Calculations on Sc on Ga's site in GaAlSb2 [P-4m2] (an ordered alloy, with the pure elements as reservoirs) with HSE06 hybrid DFT (remark: a hybrid suits this metal reservoir poorly; not checked against measurements) yield a formation energy with the Fermi level at midgap of -0.25 eV, a most stable charge state with the Fermi level at midgap of 0.00 e and a formation energy in the 0 charge state with the Fermi level at the valence band maximum of -0.25 eV.
Calculations on a Pd_i center in FeSi-type RuSi [#198] (with the pure elements as reservoirs) with HSE06 hybrid DFT (remark: an unsure finite-size correction; a lower state may be missing; a hybrid suits this metal reservoir poorly; not checked against measurements) yield a formation energy with the Fermi level at midgap of 4.97 eV, a most stable charge state with the Fermi level at midgap of 0.00 e, a formation energy in the 0 charge state with the Fermi level at the valence band maximum of 4.97 eV and a formation energy in the -1 charge state with the Fermi level at the valence band maximum of 5.35 eV.
With HSE06 hybrid DFT, we obtain for a Cd_Al center in cubic AlSb (with the pure elements as reservoirs) (remark: not checked against measurements) a formation energy with the Fermi level at midgap of 0.54 eV, a most stable charge state with the Fermi level at midgap of -1 e and a formation energy in the -1 charge state with the Fermi level at the valence band maximum of 1.42 eV.
Calculations on interstitial Ni in Al2SbAs [P-4m2] (an ordered alloy, with the pure elements as reservoirs) with HSE06 hybrid DFT (remark: a lower state may be missing; a hybrid suits this metal reservoir poorly; not checked against measurements) yield a formation energy with the Fermi level at midgap of 0.89 eV, a most stable charge state with the Fermi level at midgap of 0.00 e, a formation energy in the +1 charge state with the Fermi level at the valence band maximum of 0.42 eV and a formation energy in the 0 charge state with the Fermi level at the valence band maximum of 0.89 eV.